A surface Zr atom (bonded to 6 O, and to Cl of the adsorbate; 1.5 Å below the adsorbate-free surface's top heavy atom; one of 2 alike) beside intact adsorbed SiHCl3 on hydroxylated m-ZrO2(-111) slab with 4.5 bridge-bonded OH per nm² of surface (coverage 0.75 per nm²) was studied in r2SCAN on r2SCAN+rVV10 geometries (remark: at best metastable, as a reacted form is lower; a bond of the surface opens), where its atoms-in-molecules (AIM) charge on Zr in the ground state equals 2.64 e, its Bader charge of Zr with the core hole (hole charge included) equals 2.68 e and its spread of the Zr 3d5/2 initial-state shifts across like atoms (highest minus lowest) equals 0.11 eV.